Simulation summary

O-substituted InN (P63mc, N-site dopant fraction 2.78%, dopant density 8.9×10²⁰ cm⁻³), periodically repeated neutral dopants, lattice constants fixed at the undoped r2SCAN values, no SOC by LAK on r2SCAN geometries (remark: the same calculation in HSE06 missed its lab check) → calculated ΔE_g (undoped host, same electron density, jellium background) -0.018 eV, shift of the absorption edge to higher energy in the dopant-free host with the same number of extra electrons in jellium 1.662 eV, conductivity effective mass of the undoped host with an equal electron concentration in jellium 0.413 mₑ, bare plasma energy of the jellium-doped host at the same electron density 1.72 eV
4H-SiC, complex of antisite Si on the C sublattice and Al at the Si position, on the quasi-cubic site of C and the quasi-cubic site of Si, net spin 1 μB at charge 0 and 0 μB at charge -1 by HSE06 (remark: the pair isn't bound at some charges) → (0/-) thermodynamic transition level above the valence band edge 1.44 eV, (0/-) thermodynamic transition level below the conduction band edge 1.70 eV
hexagonal BN, complex of a B vacancy and C at the B position, at the measured lattice, charge -1, spin 1/2, about Cs symmetry, nucleus: C with 3 N at 1.27 to 1.42 Å, part of the defect, 3.0 Å from the atom with the most spin by PBEsol on HSE06 geometries → ¹³C isotropic hyperfine parameter a_iso -0.86 MHz, anisotropic ¹³C HFC A_aniso (A∥ = A_iso + 2A_aniso) 0.53 MHz, net unpaired spin inside the atomic Voronoi polyhedron -0.001 electrons
rhombohedral NbLiO3 (space group #161), Ni at the Nb position by HSE06 (remark: a charge may not be stable; a further charge may be stable; this method missed its lab check) → lowest stable net charge -5 e
reaction Co(iPr-dad)2* → Co(CH3CH(CH3)NCHCNCH(CH3)CH3)(iPr-dad)* + H* on Co/Si-terminated CoSi(100) precovered with 10.2 H per nm², 1.56 nm² cell, iPr-dad: 1,4-diisopropyl-1,4-diazabutadiene by harmonic transition-state theory on optB88-vdW//rev-vdW-DF2 (remark: the same calculation in rev-vdW-DF2 missed its lab check on clean surfaces' barriers; any barrier to entering the layer is left out; may be too fast, as any rise to the separated fragments isn't counted) → log10 of the reactive uptake coefficient at 300 °C, excluding site blocking by the layer -8.0
am-InGaZnO4 with a surface OH concentration of 6.9 per nm², N atom (in C4H12N2Zr; bonded to 2 C and Zr) of the adsorbed product of the step O-H* + O-Zr(NMe2)3* → (O)2Zr(NMe2)2* + HNMe2 (earlier: Zr(NMe2)4 binds at O-H and loses NMe2 as HNMe2), adsorbed at an areal density of 0.86/nm² by r2SCAN ΔSCF on r2SCAN+rVV10 geometries (remark: its lab check passed, but had no case like this; one small patch, and a learned potential made the glass; the surface is metastable, as it has a lower form; the product may have lower forms) → E_B(N 1s) (adsorbate-free surface E_vac = 0, calibrated to one experimental line) 402.22 eV
reaction Ir(cod)(Cp)* → Ir(cyclo[CCHCHCHCH])(cod)* + H* on Ir(211) precovered with 7.7 CO per nm², 1.82 nm² cell, cod: 1,5-cyclooctadiene by rev-vdW-DF2 (remark: this method missed its lab check on clean surfaces' barriers; the saddle has no imaginary mode on a rigid slab; the barrier may be too low, as DFT didn't follow the whole path; any barrier to entering the layer is left out) → transition-state energy relative to the gas-phase reactant -0.78 eV
TiB2 (space group P6/mmm), Bi on B's site by optB86b-vdW on r2SCAN geometries (remark: not checked against measurements; may not be converged with the cell's size) → solution energy of Bi relative to bulk Bi and bulk B 11.96 eV
monoclinic HfO2(001) on amorphous SiO2, Si atom (bonded to 3 O at 1.62 to 1.66 Å and 1 Si at 2.36 Å; 1.6 Å from the defect's centre; 2.9 Å into the amorphous SiO2 from the interface) at an O vacancy (charge 0; 2.0 Å into the amorphous SiO2 from the interface) in a stack by HSE06 ΔSCF (remark: atoms' shifts narrowly missed their lab check; one small model of the interface; the frozen core made Si's shifts 12% too large in test molecules) → Si 2p binding energy shift relative to the average inside the defect-free amorphous SiO2 -1.45 eV
wurtzite AlN, complex of Sc at the Al position and Ge at the Al position, charge 0, spin 1/2, about C1 symmetry, nucleus: Sc with 4 N at 2.05 to 2.10 Å, part of the defect, 2.86 Å from the atom with the most spin by DD-PBE0 on HSE06 geometries (remark: transition-metal guests' couplings missed their lab check; this charge is never the stable one) → ⁴⁵Sc isotropic hfc constant 25.1 MHz, (A_∥ − a_iso)/2 for the ⁴⁵Sc nucleus 22.2 MHz
gas-phase protolysis Co(EtCp)2 + N2H4 → Co(NH2NH)(EtCp) + EtCpH, EtCpH: 1-ethylcyclopentadiene by r2SCAN-D4//ωB97X-D3(BJ) (remark: the same calculation in ωB97M-V missed its lab check on transition metals' reaction enthalpies) → H(products) − H(reactants) at 298 K 101.3 kJ/mol
gas-phase ligand exchange Ru(EtCp)(dmpd) + AlCl3 → Ru(dmpd)Cl + Al(EtCp)Cl2, dmpd: 2,4-dimethylpentadienyl by transition-state theory with Eckart tunneling on PBE0-D3(BJ)//ωB97X-D3(BJ) (remark: not checked against measurements; in ωB97M-V at 300 °C it's limited by the products' separation, so only an upper bound; a lower saddle may exist; the pair may be trapped as a complex) → log10 k at 100 °C (high-pressure limit, k in cm³ molecule⁻¹ s⁻¹) -33.7, log10 k at 200 °C (high-pressure limit, k in cm³ molecule⁻¹ s⁻¹) -28.2, log10 k at 300 °C (high-pressure limit, k in cm³ molecule⁻¹ s⁻¹) -24.7, log10 k at 400 °C (high-pressure limit, k in cm³ molecule⁻¹ s⁻¹) -22.2
bare Co(0001), reaction MoF6 → MoF5* + F* (dissociative adsorption), 0.84 nm² cell by RPBE//r2SCAN+rVV10 (remark: r2SCAN+rVV10 missed its lab check on barriers; a higher saddle may lie on the way; the saddle covers only a later part of the step) → activation barrier, largest rise from a minimum to a saddle 0.85 eV
hydroxylated monoclinic HfO2 (-111) with terminal and bridging OH densities of 2.3 and 2.3 nm⁻², after substitution of F for OH at 4.6 nm⁻², one impact of a neutral 50 eV Ar atom, at normal incidence onto a 0 K slab, aimed 0.1 Å from the highest Hf, flight line 1.88 Å from F (0.6 Å above the top) and 0.10 Å from Hf (0.4 Å below the top), depth below the top host atom, heights above it negative by r2SCAN molecular dynamics (remark: the pseudopotentials make the closest collision's repulsion too high; one trajectory, not a mean) → r(projectile–nearest atom) at t = 0.8 fs 3.94 Å, r(projectile–nearest atom) at t = 5 fs 3.39 Å, r(projectile–nearest atom) at t = 9.2 fs 2.87 Å, r(projectile–nearest atom) at t = 13.4 fs 2.42 Å, r(projectile–nearest atom) at t = 17.7 fs 1.80 Å, r(projectile–nearest atom) at t = 22.7 fs 1.37 Å
zircon-type ZrSiO4, H interstitial, charge 0, spin 1/2, about C1 symmetry, nucleus: O with 1 Si at 1.64 Å and 2 Zr at 2.19 to 2.31 Å, 4.02 Å from the atom with the most spin by DD-PBE0 on HSE06 geometries (remark: this charge is never the stable one) → Fermi contact hyperfine coupling a_iso of ¹⁷O -2.87 MHz, ¹⁷O anisotropic hfi parameter (A∥ − a)/2 -0.26 MHz, ¹⁷O quadrupolar coupling constant C_Q -2.54 MHz, net unpaired spin inside the atomic Voronoi polyhedron 0.001 electrons
Ge(001)-(2×1):Cl, reaction Ge2H6(g) + Cl* → GeH3* + GeH3Cl(g) (exchange with a surface group; the two bonds swap partners) at a surface Sn atom next to Ge, 2.56 nm² surface cell by transition-state theory on HSE06-D3(BJ)//r2SCAN+rVV10 (remark: not checked against measurements; other bonds change too) → log10 of the number of barrier crossings per second per free site from the gas at 1 Torr, 300 °C -9.1, log10 of the number of barrier crossings per second per free site from the gas at 1 Torr, 400 °C -7.3, log10 of the number of barrier crossings per second per free site from the gas at 1 Torr, 500 °C -5.9, lg(k/s⁻¹), adsorbed state → TS, at 300 °C -0.7, lg(k/s⁻¹), adsorbed state → TS, at 400 °C 1.5, lg(k/s⁻¹), adsorbed state → TS, at 500 °C 3.2
reaction Pt(acac)2(g) + 2 Al(CH3)3(g) → Pt(s) + 2 Al(acac)(CH3)2(g) + 1/2 C2H4(g) + CH4(g), acac: acetylacetonate by CCSD(T) with measured sublimation enthalpies → 298 K reaction enthalpy -6.14 eV
bare C54-TiSi2(001), surface Si atom (bonded to 2 Si and 4 Ti, and to Si of the adsorbate; 0.1 Å above the adsorbate-free surface's top heavy atom) beside reacted SiMe2Cl2 (split into C2H6ClSi (on Si and Ti) and Cl (on Ti)), coverage 0.64 per nm² by r2SCAN ΔSCF on r2SCAN+rVV10 geometries (remark: its lab check passed, but had no case like this; the thin slab distorts; the surface is metastable, as it has a lower form; other products may be lower) → binding energy of the Si 2p3/2 photoemission line (zero at the Fermi level, calibrated using one measured line) 99.18 eV, Si 2p3/2 BE shift from the substrate signal 0.21 eV, initial-state part of BE(Si 2p3/2) − BE(substrate Si 2p3/2) 0.21 eV, relaxation contribution to the Si 2p3/2 chemical shift with respect to the substrate peak 0.00 eV
HfF4(100) with an extra HfF4 formula unit, reaction Hf* + 4 F* + 4 HBr(g) → HfBr4(g) + 4 HF(g) at the added Hf atom (originally bonded to 6 F), 1.52 nm² surface cell by RPBE//r2SCAN+rVV10 (remark: r2SCAN+rVV10 missed its lab check on which materials etch) → overall reaction energy per removed atom 0.81 eV
non-crystalline In-Ga oxide of metal composition In:Ga = 1:2, O atom (bonded to 2 In and 2 Ga; to 1 In and 2 Ga without the defect; 2.23 Å from the defect) at an O vacancy (charge +2; the missing O was bonded to 3 Ga; nearest metals Ga at 2.0 Å, Ga at 2.1 Å, Ga at 2.2 Å, In at 3.2 Å and Ga at 3.7 Å) by r2SCAN (remark: such values missed their lab check; a learned potential made the glass; includes a lasting rearrangement of the glass) → ¹⁷O NMR quadrupolar coupling parameter C_Q -3.77 MHz, EFG tensor asymmetry 0.56
a shorted capacitor of tetragonal (P4mm) KNbO3 (001) between Co-ended CoAl(001) electrodes, 16 cation planes thick, ending in NbO2 below and KO above, CsCl-type CoAl strained to fit the film, abrupt single-domain model, polarized toward the top interface by PBEsol with a finer k-mesh on r2SCAN+rVV10 geometries (remark: the same calculation in HSE06 missed its lab check; carriers spilled into the film in r2SCAN+rVV10, so barriers and fields reflect a pinned band edge, not the interface) → n-type Schottky barrier with polarisation pointing away from the interface 0.28 eV, Schottky barrier for electrons Φ_Bn (P toward the contact) -0.14 eV, hole barrier Φ_h at the interface with negative bound polarization charge 1.27 eV, p-type Schottky barrier with polarisation pointing towards the interface 1.68 eV
non-crystalline In-Zn oxide of metal composition In:Zn = 2:1, O atom (bonded to 3 In and 1 Zn; 3.15 Å from the defect) at an O vacancy (charge +2; the missing O was bonded to 4 In and 1 Zn; nearest metals In at 2.3 Å, In at 2.3 Å, Zn at 2.4 Å, In at 2.4 Å and In at 2.5 Å) by r2SCAN (remark: not checked against measurements; a learned potential made the glass; without the cell's charged background, about 0.2 eV higher per unit of positive charge; with the core hole its sign may differ) → O 1s XPS binding energy shift (initial-state approximation) referenced to the mean of all O sites in the defect-free film 0.14 eV, initial-state contribution to the O 1s binding energy shift, referenced to the same atom with no defect present 0.14 eV
amorphous multicomponent oxide with In, Ga and Zn cations in a mole ratio of 2:1:2, Ga atom (bonded to 4 O; 3.69 Å from the defect) at an O vacancy with one H 3.2 Å away (charge -1; as H on metal; the missing O was bonded to 1 In, 1 Ga and 2 Zn; the metals nearest to the vacant site are Ga at 1.5 Å, In at 1.9 Å, Zn at 2.2 Å, In at 3.0 Å and In at 3.6 Å) by HSE06 on r2SCAN geometries (remark: such values missed their lab check; a learned potential made the glass; metals trap two of the electrons, and in HSE06 such forms are almost never as stable as charge +1) → NQCC C_Q for Ga-71 12.8 MHz
non-crystalline Ga-Zn oxide of metal composition Ga:Zn = 1:1, Zn atom (neighbours O at 1.94, 2.02, 2.18 and 2.22 Å; nearest metal Zn at 2.78 Å; 3.61 Å from the defect) at an O vacancy holding one H (charge 0; as H on metal; the missing O was bonded to 1 Ga and 3 Zn; nearest metals Zn at 1.7 Å, Zn at 2.0 Å, Ga at 2.2 Å, Zn at 2.7 Å and Zn at 3.0 Å) by HSE06 on r2SCAN geometries (remark: a learned potential made the glass; it may ionize in a larger cell; this form is never the stable one in HSE06) → s-projected atomic spin population (PAW sphere) 0.073 electrons, p-orbital spin population in the atom's PAW sphere 0.042 electrons, l = 2 spin population in the atom's PAW augmentation sphere 0.009 electrons